Calculated properties

hybrid DFT (HSE06) gives a defect pair of a potassium interstitial and sulfur replacing oxygen in α-quartz silica (remark: S_O–K_i(+1) is lower with its parts further apart) a total spin moment for q = +1 of 0 Bohr magnetons.